{"compound": "HfPtAl", "space_group": "F-43m", "system": "(111) surface", "method": "r2SCAN", "E_surf [J/m²]": 1.54}
{"compound": "B1 rubidium fluoride (1 0 0)", "method": "r2SCAN", "E_surf [J/m²]": 0.19}
{"compound": "orthorhombic Mn1 Mo1 N1 (1 1 0)", "space_group": "#31", "method": "r2SCAN", "E_surf [J/m²]": 1.84}
{"compound": "cubic lead diselenide (PbSe₂)", "space_group": "#205", "system": "(1 0 0) surface", "method": "r2SCAN+rVV10", "E_surf [J/m²]": 0.26}
{"compound": "polar orthorhombic zirconium dioxide (2 1 0)", "method": "r2SCAN", "E_surf [J/m²]": 1.44, "experiment": "ZrO2 (monoclinic, P21/c): mean surface energy 2.9 J/m² (surface enthalpy, hydrated surface, averaged over facets, calorimetry on nanoparticles)"}
{"compound": "LiLaGe", "space_group": "P63mc", "system": "(11-24) surface", "method": "r2SCAN", "E_surf [J/m²]": 0.99}
{"compound": "TiRh4Al3", "space_group": "P4/mmm", "system": "(102) surface", "method": "r2SCAN", "E_surf [J/m²]": 2.18}
{"compound": "orthorhombic Be4 Cu1 P5 Zn3 (0 1 5)", "space_group": "#44", "method": "r2SCAN", "remark": "may be polar", "E_surf [J/m²]": 0.56}
{"compound": "cubic Ru1 Se1 Zr1 (1 1 1)", "space_group": "#216", "method": "r2SCAN", "E_surf [J/m²]": 1.49}
{"compound": "Lu2Fe3Ru", "space_group": "P63/mmc", "system": "(10-10) surface", "method": "r2SCAN", "E_surf [J/m²]": 1.64}
{"compound": "rhombohedral Hg1 P1 Rb2 (0001)", "space_group": "#166", "method": "r2SCAN+rVV10", "E_surf [J/m²]": 0.28}
{"compound": "monoclinic Pt1 Si4 Zr4 (1 1 2)", "space_group": "#12", "method": "r2SCAN", "E_surf [J/m²]": 1.74}
{"compound": "rhombohedral Gd3 In1 O6 (0001)", "space_group": "#148", "method": "r2SCAN", "E_surf [J/m²]": 1.33}
{"compound": "orthorhombic Ge3 Sb2 Zn1 (0 0 1)", "space_group": "#51", "method": "r2SCAN+rVV10", "E_surf [J/m²]": 0.68}
{"compound": "orthorhombic mercuric fluoride (HgF₂)", "space_group": "#64", "system": "(1 3 1) surface", "method": "r2SCAN", "E_surf [J/m²]": 0.33}
{"compound": "hexagonal As2 Hf3 Sb1 (101̄1)", "space_group": "#194", "method": "r2SCAN", "E_surf [J/m²]": 1.07}
{"compound": "cubic Cd1 Cs2 Ge4 (3 1 1)", "space_group": "#216", "method": "r2SCAN", "remark": "perhaps lowered by a distortion", "E_surf [J/m²]": 0.41}
{"compound": "cubic C16 Cr1 Hf12 Zr3 (1 1 0)", "space_group": "#229", "method": "r2SCAN", "E_surf [J/m²]": 2.99}
{"compound": "monoclinic Co1 Mn3 Ni2 (0 0 1)", "space_group": "#12", "method": "r2SCAN", "E_surf [J/m²]": 2.00}
{"compound": "tetragonal As2 Cd1 Sn2 (1 1 2)", "space_group": "#141", "method": "r2SCAN+rVV10", "E_surf [J/m²]": 0.52}
{"compound": "Sc3VO6", "space_group": "R-3", "system": "(12-32) surface", "method": "r2SCAN", "E_surf [J/m²]": 1.55}
{"compound": "PbGe2O6", "space_group": "P-31m", "system": "(11-21) surface", "method": "r2SCAN", "E_surf [J/m²]": 1.40}
{"compound": "triclinic ordered Th₇Hf₃.₅Ti₀.₅O₂₂ (0 1 0)", "space_group": "#1", "method": "r2SCAN", "E_surf [J/m²]": 1.33}
{"compound": "monoclinic Ge1 Li1 Te2 (1 0 2)", "space_group": "#10", "method": "r2SCAN+rVV10", "E_surf [J/m²]": 0.37}
{"compound": "rhombohedral As2 Ba1 Ge6 In2 (011̄8)", "space_group": "#166", "method": "r2SCAN", "E_surf [J/m²]": 0.77}
{"compound": "cubic ordered InSb₀.₇₅As₀.₂₅ (1 0 0)", "space_group": "#215", "method": "r2SCAN+rVV10", "E_surf [J/m²]": 0.68}
{"compound": "trigonal Ru4 Sc3 Zn5 (112̄1)", "space_group": "#164", "method": "r2SCAN", "E_surf [J/m²]": 1.63}
{"compound": "orthorhombic Bi1 F2 N1 O1 Po1 (0 0 1)", "space_group": "#25", "method": "r2SCAN", "E_surf [J/m²]": 0.13}
{"compound": "trigonal Ca1 Mg5 P6 Zn3 (21̄1̄1)", "space_group": "#157", "method": "r2SCAN", "E_surf [J/m²]": 0.60}
{"compound": "orthorhombic Au3 Cs4 Cu1 Ge4 S16 (1 1 2)", "space_group": "#65", "method": "r2SCAN", "E_surf [J/m²]": 0.30}
{"compound": "B4C", "space_group": "Cm", "system": "(201) surface", "method": "r2SCAN", "remark": "may be polar", "E_surf [J/m²]": 3.62}
{"compound": "hexagonal C5 Hf1 W4 (101̄2)", "space_group": "#194", "method": "r2SCAN", "E_surf [J/m²]": 3.24}